DFT results

interstitial Cl in amorphous InGaZnO4 of low density (5.24 g/cm³), mean over sites by HISS (remark: a learned potential made the glass; not checked against measurements; a lower hop is often missed; one hop doesn't show how mobile it is) => lowest single-hop barrier (charge -1, Cl moves to another place) 0.69 eV
interstitial H in amorphous Ga-Zn oxide (Ga:Zn = 1:1), mean over 8 sites with 1 Ga + 1 Zn around the site by HSE06 (remark: a learned potential made the glass; not checked against measurements; in r2SCAN it would probably ionise first at some sites) => lowest single-hop barrier (charge -1, H moves among the metals) 0.69 eV
a-Ga-Zn-O (Ga:Zn = 5:1) containing an O_i defect, site-averaged by HISS (remark: a learned potential made the glass; not checked against measurements; a lower hop is often missed) => lowest single-hop barrier (charge -2, the spare oxide ion moves on) 1.19 eV
a-In-Ta-O (In:Ta = 5:1) containing an H_i defect, site-averaged by r2SCAN (remark: a learned potential made the glass; not checked against measurements) => lowest single-hop barrier (charge +1, the proton moves to another O) 0.59 eV
a-In-Al-Zn-O (In:Al:Zn = 3:1:2) containing an H_i defect, site-averaged by DD-PBE0 (remark: a learned potential made the glass; not checked against measurements) => lowest single-hop barrier (charge +1, the proton moves to another O) 0.70 eV
a-In-Ga-Zn-O (In:Ga:Zn = 1:2:1) containing an F_i defect, site-averaged by DD-PBE0 (remark: a learned potential made the glass; not checked against measurements; a lower hop is often missed; one hop doesn't show how mobile it is) => lowest single-hop barrier (charge -1, F moves to another place) 0.94 eV
hydrogen-occupied oxygen vacancy (one H) in a-In-Sn-Zn-O, metal atomic ratio In:Sn:Zn = 1:1:1, site-averaged by r2SCAN (remark: a learned potential made the glass; not checked against measurements; in r2SCAN it would probably ionise first at some sites) => lowest single-hop barrier (charge +1, from H on metal to a hydroxyl) 1.15 eV, lowest single-hop barrier (charge +1, H moves among the metals) 2.01 eV
molecule of N₂ occupying an interstice in an amorphous oxide of In and Ga in the atomic ratio 1:5, mean over sites next to voids by HSE06 (remark: a learned potential made the glass; not checked against measurements; a lower hop is often missed; one hop doesn't show how mobile it is) => lowest single-hop barrier (charge 0, N2 moves to another place) 2.00 eV
a-In-Si-Zn-O (In:Si:Zn = 3:1:2) containing an H_i defect, site with 2 In neighbours, averaged over 3 sites by HSE06 (remark: a learned potential made the glass; not checked against measurements; in r2SCAN it would probably ionise first at some sites; a larger cell would probably lower r2SCAN's barrier at some sites) => lowest single-hop barrier (charge -1, from H on metal to a hydroxyl) 0.96 eV
hydrogen-occupied oxygen vacancy (one H) in a-Al-Sn-Zn-O, metal atomic ratio Al:Sn:Zn = 1:2:4, site-averaged by HSE06 (remark: a learned potential made the glass; not checked against measurements) => lowest single-hop barrier (charge +1, from H on metal to a hydroxyl) 1.27 eV, lowest single-hop barrier (charge +1, H moves among the metals) 1.61 eV
a-Sn-Zn-O (Sn:Zn = 1:1) containing an H_i defect, site-averaged by HSE06 (remark: a learned potential made the glass; not checked against measurements; only 5 of 18 sites gave a value; in r2SCAN it would probably ionise first at most sites; a larger cell would probably lower r2SCAN's barrier at some sites) => lowest single-hop barrier (charge -1, from H on metal to a hydroxyl) 0.78 eV
single H₂ molecule in an interstitial position in amorphous In₂O₃, mean over sites next to voids by r2SCAN (remark: a learned potential made the glass; not checked against measurements) => lowest single-hop barrier (charge 0, H2 moves to another place) 0.70 eV
a-In-W-O (In:W = 5:1) containing an H_i defect, site-averaged by DD-PBE0 (remark: a learned potential made the glass; not checked against measurements; in r2SCAN it would probably ionise first at some sites) => lowest single-hop barrier (charge -1, from H on metal to a hydroxyl) 1.02 eV, lowest single-hop barrier (charge -1, H moves among the metals) 0.65 eV
interstitial F in amorphous In-Zn oxide (In:Zn = 5:1), mean over sites by HISS (remark: a learned potential made the glass; not checked against measurements; a lower hop is often missed; one hop doesn't show how mobile it is) => lowest single-hop barrier (charge -1, F moves to another place) 1.04 eV
a-In-Ga-Zn-O (In:Ga:Zn = 4:1:1) containing an O_i defect, site-averaged by DD-PBE0 (remark: a learned potential made the glass; not checked against measurements; it may sooner change its charge at most sites; a lower hop is often missed) => lowest single-hop barrier (charge -2, the spare oxide ion moves on) 0.98 eV, lowest single-hop barrier (charge 0, the O-O bond passes to another pair of O) 1.43 eV
V_O+H complex in a-InMgO with In:Mg = 5:1, site-averaged by r2SCAN (remark: a learned potential made the glass; not checked against measurements) => lowest single-hop barrier (charge +1, from H on metal to a hydroxyl) 1.10 eV